compound & system & theory & remark & normal kinetic energy of HCl at 230.8 fs [eV] & normal kinetic energy of HCl at 278.8 fs [eV] & normal kinetic energy of HCl at 334.3 fs [eV] \\
\hline
rearranged form of amorphous SiO2 with free OH, then modified (added HCl: 2.8 per nm²) & recoil ejection of HCl from the surface, kick along the outward normal to the group HCl as a whole, which has no covalent bonds to the surface and whose Cl lies 1.35 Å below the highest atom, 1.45 nm² cell at 0 K, one trajectory after a recoil of 0.7143 eV & r2SCAN molecular dynamics & a learned potential made the glass & 0.23 & 0.18 & 0.13 \\